DFT results

Task: estimate the r2SCAN meta-GGA result for Tm3Mg5Ir8 in Pm-3m.
Answer: mass per unit volume 13.76 g/cc, energy above the convex hull of competing phases 78 meV atom⁻¹ and total DOS at the Fermi energy 0.43 per eV per atom

Task: estimate the DFT (PBE) result for kagome Fe3Sn2.
Answer: mass per unit volume 8.28 g/cc, energy above the convex hull of competing phases 9 meV atom⁻¹, cohesive energy Ec 4.21 eV atom⁻¹ and total DOS at the Fermi energy 0.41 per eV per atom

Task: estimate the r²SCAN+rVV10 result for terlinguaite (Hg2OCl).
Answer: mass per unit volume 9.28 g/cc and cohesive energy Ec 2.01 eV atom⁻¹
In experiments on it, the density is 9.31 g/cm³ (terlinguaite, X-ray).

Task: estimate the r2SCAN meta-GGA result for LaTiTaO6 in C2.
Answer: mass per unit volume 6.49 g/cc, energy above the convex hull of competing phases 16 meV atom⁻¹ and cohesive energy Ec 7.20 eV atom⁻¹

Q: What does r²SCAN+rVV10 give for SrTh2GeSe3 in Cc?
A: The mass per unit volume is 7.85 g/cc, the energy above the convex hull of competing phases is 128 meV atom⁻¹ and the cohesive energy Ec is 5.55 eV atom⁻¹.

Task: estimate the r²SCAN+rVV10 result for Rb2MgSiS4 in Fddd.
Answer: mass per unit volume 2.61 g/cc, energy above the convex hull of competing phases 12 meV atom⁻¹ and cohesive energy Ec 3.98 eV atom⁻¹

Q: What does r²SCAN+rVV10 give for Na2FeCuAs2 in Ibam?
A: The mass per unit volume is 4.72 g/cc, the energy above the convex hull of competing phases is -37 meV atom⁻¹, the cohesive energy Ec is 3.31 eV atom⁻¹ and the total DOS at the Fermi energy is 0.04 per eV per atom.

Q: What does DFT (PBE) give for LiNi2F5 in P-1?
A: The mass per unit volume is 4.07 g/cc, the energy above the convex hull of competing phases is 22 meV atom⁻¹ and the cohesive energy Ec is 4.11 eV atom⁻¹.

Task: estimate the r2SCAN meta-GGA result for MnFeCo3 in C2/m.
Answer: mass per unit volume 8.26 g/cc, cohesive energy Ec 4.60 eV atom⁻¹ and total DOS at the Fermi energy 0.29 per eV per atom

Q: What does r2SCAN meta-GGA give for NiAs-type FeSb in P63/mmc?
A: The mass per unit volume is 7.99 g/cc, the cohesive energy Ec is 3.52 eV atom⁻¹ and the total DOS at the Fermi energy is 0.511 per eV per atom.
In the lab, FeSb (P63/mmc) shows a density of 8.05 g/cm³ (hexagonal, X-ray diffraction).

Task: estimate the r²SCAN+rVV10 result for Cs2HgSnPo4 in C222.
Answer: mass per unit volume 7.00 g/cc, energy above the convex hull of competing phases 54 meV atom⁻¹ and cohesive energy Ec 2.47 eV atom⁻¹

Q: What does r²SCAN+rVV10 give for YbBi2Te4 in R-3m?
A: The mass per unit volume is 7.67 g/cc, the cohesive energy Ec is 3.18 eV atom⁻¹ and the total DOS at the Fermi energy is 0.17 per eV per atom.

Task: estimate the DFT (PBE) result for Sc5SnS4 in R-3m (no spin).
Answer: mass per unit volume 4.06 g/cc, cohesive energy Ec 5.18 eV atom⁻¹ and total DOS at the Fermi energy 0.54 per eV per atom

Q: What does r2SCAN meta-GGA give for LaZnGe in P63/mmc?
A: The mass per unit volume is 6.62 g/cc, the energy above the convex hull of competing phases is 8 meV atom⁻¹, the cohesive energy Ec is 3.89 eV atom⁻¹ and the total DOS at the Fermi energy is 0.61 per eV per atom.

Task: estimate the r²SCAN+U result for MnO2 in Pbcn.
Answer: mass per unit volume 5.28 g/cc and energy above the convex hull of competing phases 18 meV atom⁻¹
Measurements on MnO2 (nsutite (γ-MnO2)) find a density of 4.86 g/cm³ (calculated from cell; natural, about 6-7% Mn2+ with OH, X-ray).

Q: What does r2SCAN meta-GGA give for ThTaO3(BO3) in Cmcm?
A: The mass per unit volume is 7.25 g/cc, the energy above the convex hull of competing phases is 117 meV atom⁻¹ and the cohesive energy Ec is 7.36 eV atom⁻¹.

Task: estimate the r2SCAN meta-GGA result for Mg2In2O5 in Cmcm.
Answer: mass per unit volume 6.00 g/cc, energy above the convex hull of competing phases 82 meV atom⁻¹ and cohesive energy Ec 4.76 eV atom⁻¹

Task: estimate the r2SCAN meta-GGA result for SrHgO2 in C2/c.
Answer: mass per unit volume 7.05 g/cc, energy above the convex hull of competing phases 19 meV atom⁻¹ and cohesive energy Ec 3.82 eV atom⁻¹

Q: What does DFT (PBE) give for ZrOsSb in F-43m?
A: The mass per unit volume is 10.33 g/cc, the energy above the convex hull of competing phases is 123 meV atom⁻¹, the cohesive energy Ec is 6.13 eV atom⁻¹ and the total DOS at the Fermi energy is 1.41 per eV per atom.

Task: estimate the r²SCAN+U result for Ac2CoTiO6 in C2/m.
Answer: mass per unit volume 8.50 g/cc and energy above the convex hull of competing phases -56 meV atom⁻¹

Q: What does r2SCAN meta-GGA give for Sr2BN2(N3) in P-6m2?
A: The mass per unit volume is 2.93 g/cc, the energy above the convex hull of competing phases is 42 meV atom⁻¹ and the cohesive energy Ec is 5.02 eV atom⁻¹.

Task: estimate the r²SCAN+U result for PdMoF6 in R-3.
Answer: mass per unit volume 4.75 g/cc and energy above the convex hull of competing phases -1 meV atom⁻¹

Task: estimate the r2SCAN meta-GGA result for RbAu2 in P6/mmm.
Answer: mass per unit volume 8.71 g/cc, energy above the convex hull of competing phases 81 meV atom⁻¹, cohesive energy Ec 2.77 eV atom⁻¹ and total DOS at the Fermi energy 0.21 per eV per atom

Task: estimate the r2SCAN meta-GGA result for NbC in P63/mmc.
Answer: mass per unit volume 7.57 g/cc, cohesive energy Ec 7.58 eV atom⁻¹ and total DOS at the Fermi energy 0.23 per eV per atom
When NbC (B1, Fm-3m) is measured, the cohesive energy is 1570 kJ/mol. When NbC (rock-salt, Fm-3m) is measured, the density is 7.6 g/cm³.